Simulation summary

## In2Ag2Se3S (space group Pm)
DFT (r2SCAN) results
mean atomic volume: 27.5 Å³/atom

## In4GaP2As3 (space group R3m)
HISS results
calculated electronic band gap: 0.96 eV

## VZn4PN6 (space group Cm)
DFT (r2SCAN) results
formation energy: -0.57 eV atom⁻¹

## AgCoBa2C (space group P4/mmm)
hybrid DFT (HSE06) results
electronic DOS in a window of about ±0.2 eV centered on the Fermi energy: 0.482 states/eV per atom
isotropic shear modulus μ (Hill approximation): 22.15 GPa
Young's modulus (Voigt–Reuss–Hill average): 58.19 GPa
C11: 91.09 GPa
C12: 26.69 GPa
C13: 9.48 GPa

## YPd (space group Cmcm)
hybrid DFT (HSE06) results
electronic DOS in a window of about ±0.2 eV centered on the Fermi energy: 0.519 states/eV per atom
mean Fermi speed: 5.604 10⁵ m/s

## ZnNaKTe2 (space group I-4m2)
WC results
lowest zone-center optical phonon frequency (negative if imaginary): 56.69 cm-1

## TiHf2GeC4 (space group P3m1)
MACE-MPA-0+D3(BJ) (machine-learned potential) results
remark: doubtful: it relaxed to a cell whose proportions differ from the given one's by over 8%
C44: 47.31 GPa
VRH Poisson's ratio: 0.373
longitudinal acoustic velocity (polycrystalline average): 4.733 km/s
aggregate shear-wave velocity V_S: 2.129 km/s
elastic Debye temperature θ_D: 298.9 K

## Ga6As5N (space group P31m)
PET-OMAD-S (machine-learned potential) results
bulk modulus B_0: 75 GPa

## Sn2ZrS5Se (space group P3m1), (0001) in-plane biaxial strain of -0.8%
SCAN+rVV10 results
direction-averaged in-plane stress σ_ip (positive for tension): -1.323 GPa

## NiLaO4 (space group P-1), uniaxial [001] strain of +2%, laterally clamped
DFT (PBEsol) results
electronic DOS in a window of about ±0.2 eV centered on the Fermi energy: 0.521 states/eV per atom
spin polarization near the Fermi level: -74.53 %
highest spin moment of any atom: 0.504 μB
E(ε) − E(0): 2.578 meV atom⁻¹
axial stress under uniaxial loading (tensile positive): 3.220 GPa

## InGa3As2Sb2 (space group Amm2), at 2 GPa
r2SCAN+D4 results
calculated electronic band gap: 0.00 eV

## GaPtLaAl2 (space group I4mm)
DFT (r2SCAN) results
mean atomic volume: 20.1 Å³/atom

## KCaAs (space group P4/nmm)
PET-MAD-S 1.6 (machine-learned potential) results
isotropic shear modulus μ (Hill approximation): 11.84 GPa
Young's modulus (Voigt–Reuss–Hill average): 30.54 GPa
C11: 51.41 GPa
C12: 2.25 GPa
C13: 18.01 GPa
C33: 38.52 GPa

## Ni2CaB2 (space group C2/c)
DFT (r2SCAN) results
formation energy: -0.41 eV atom⁻¹

## Sn2S3Te (space group P3m1)
r2SCAN+rVV10 results
mean atomic volume: 25.3 Å³/atom

## CaO2 (calcium dioxide) (space group C2/c)
evGW@r2SCAN results
calculated electronic band gap: 7.44 eV

## PtMoTi2 (space group Fm-3m), in the unit cell of Hf2MoPt
hybrid DFT (HSE06) results
electronic DOS in a window of about ±0.2 eV centered on the Fermi energy: 0.225 states/eV per atom
mean Fermi speed: 3.093 10⁵ m/s

## GaAlV6 (space group Pm-3)
hybrid DFT (HSE06) results
calculated electronic band gap: 0.00 eV

## HgNa2BrCl3 (space group Amm2)
BEEF-vdW results
remark: doubtful
orientationally averaged effective hole mass (harmonic average): 1.561 m₀

## CdCs2O2 (space group I4/mmm), in the unit cell of Rb2CdO2
hybrid DFT (HSE06) results
average distance from each atom to its closest neighbor: 2.316 Å
⟨d_NN⟩ (Cs site, 5-fold coordination): 2.958 Å

## SnZnSc2O6 (space group R3), uniaxial strain ε = -2% along [0001]
DFT (PBEsol) results
lowest zone-center optical phonon frequency (negative if imaginary): 120.2 cm-1
relative permittivity ε_r (electronic contribution, averaged over directions): 4.762
n_∞ (orientational average): 2.182
birefringence (n_e − n_o): -0.080

## CaBa2O3 (space group Immm), in the unit cell of Ba2SrO3
hybrid DFT (HSE06) results
average distance from each atom to its closest neighbor: 2.605 Å
⟨d_NN⟩ (Ca site, 6-fold coordination): 2.592 Å

## AgCuCdGeSe3S (space group P1)
hybrid DFT (HSE06) results
calculated electronic band gap: 0.98 eV

## Ag2ScAlO4 (space group P-6m2), 2 + 2 superlattice
BEEF-vdW results
formation energy: -2.13 eV atom⁻¹